| Compound | Space group | Functional | Result |
|---|---|---|---|
| Cs3CuMn2Cl9 | C2/m | r²SCAN+U+rVV10 shifted to the HSE06 gap | calculated onset above band gap 0.00 eV; onset of direct absorption at 10 per μm 2.04 eV; efficiency of an ideal solar cell 0.5 μm thick by direct absorption 31.1 % |
| ordered Mg0.75Zn0.25Te | P-43m, #215 | r²SCAN+SOC | valence split off energy 0.83 eV; valence spin splitting 0.00 meV; conduction spin splitting 0.00 meV |
| Na4Sc3PaTe8 | R-3m, #166 | r²SCAN+rVV10 | sizes of spin moments (with spin-orbit coupling, Pa) 1.09 μB; net spin moment (with spin-orbit coupling) 0.08 μB per formula unit |
| Ag6Mo10O33 | P-1 | r²SCAN shifted to the HSE06 gap | refractive index at 589 nm (at 52° from a) 2.35; refractive index at 589 nm (at 37° from b) 2.38; refractive index at 589 nm (nearly perpendicular to the ab plane) 2.51 |